formula; space group; method; remark; result
AgCsBr6; P-1, No. 2; r²SCAN+rVV10 shifted to the HSE06 gap; -; "calculated onset above band gap 0.20 eV; onset of direct absorption at 10 per μm 1.36 eV; direct absorption at 589 nm 21 per μm; efficiency of an ideal solar cell 0.5 μm thick by direct absorption 23.8 %"
WSe2; P-6m2; r²SCAN+rVV10 shifted to the HSE06 gap; -; "calculated onset above band gap 0.36 eV; onset of direct absorption at 10 per μm 2.12 eV; direct absorption at 589 nm 9.3 per μm; efficiency of an ideal solar cell 0.5 μm thick by direct absorption 18.2 %"
USr2Rb3Se6; C2/m, No. 12; r²SCAN+rVV10 shifted to the HSE06 gap; -; "calculated onset above band gap 0.30 eV; onset of direct absorption at 10 per μm 2.84 eV; direct absorption at 589 nm 0.00 per μm; efficiency of an ideal solar cell 0.5 μm thick by direct absorption 9.7 %"
USm2Se5; Pnma, No. 62; r²SCAN+rVV10 shifted to the HSE06 gap; 4f levels left out; "calculated onset above band gap 0.03 eV; onset of direct absorption at 10 per μm 2.77 eV; direct absorption at 589 nm 3.5 per μm; efficiency of an ideal solar cell 0.5 μm thick by direct absorption 28.6 %"
HoLa2Tl3S6; C2/m, No. 12; r²SCAN+rVV10 shifted to the HSE06 gap; 4f levels left out; "calculated onset above band gap 0.92 eV; onset of direct absorption at 10 per μm 3.82 eV; direct absorption at 589 nm 0.00 per μm; efficiency of an ideal solar cell 0.5 μm thick by direct absorption 2.1 %"
PaIn2NaSe4; P2/m, No. 10; r²SCAN+rVV10 shifted to the HSE06 gap; -; "calculated onset above band gap 0.77 eV; onset of direct absorption at 10 per μm 2.18 eV; direct absorption at 589 nm 5.9 per μm; efficiency of an ideal solar cell 0.5 μm thick by direct absorption 13.3 %"
NaCsSbCl6; P312, No. 149; r²SCAN+rVV10 shifted to the HSE06 gap; -; "calculated onset above band gap 0.05 eV; onset of direct absorption at 10 per μm 3.18 eV; direct absorption at 589 nm 0.00 per μm; efficiency of an ideal solar cell 0.5 μm thick by direct absorption 3.5 %"
ScCoCsTe3; Cmcm, No. 63; r²SCAN+rVV10 shifted to the HSE06 gap; -; "calculated onset above band gap 0.08 eV; onset of direct absorption at 10 per μm 2.02 eV"
Pd3Fr2Te4; Fmmm, No. 69; r²SCAN+rVV10 shifted to the HSE06 gap; -; "calculated onset above band gap 0.32 eV; onset of direct absorption at 10 per μm 1.95 eV; direct absorption at 589 nm 24 per μm; efficiency of an ideal solar cell 0.5 μm thick by direct absorption 22.9 %"
AuI; P42/ncm; r²SCAN+rVV10 shifted to the HSE06 gap; -; "calculated onset above band gap 0.53 eV; onset of direct absorption at 10 per μm 3.27 eV; direct absorption at 589 nm 0.00 per μm; efficiency of an ideal solar cell 0.5 μm thick by direct absorption 6.6 %"
kesterite-type SnMgCu2Se4; -; r²SCAN shifted to the HSE06 gap; -; "calculated onset above band gap 0.03 eV; onset of direct absorption at 10 per μm 1.75 eV; direct absorption at 589 nm 35 per μm; efficiency of an ideal solar cell 0.5 μm thick by direct absorption 30.2 %"
Zn2HgRb2Se4; C2/m, No. 12; r²SCAN+rVV10 shifted to the HSE06 gap; -; "calculated onset above band gap 0.89 eV; onset of direct absorption at 10 per μm 3.25 eV; direct absorption at 589 nm 0.27 per μm; efficiency of an ideal solar cell 0.5 μm thick by direct absorption 11.0 %"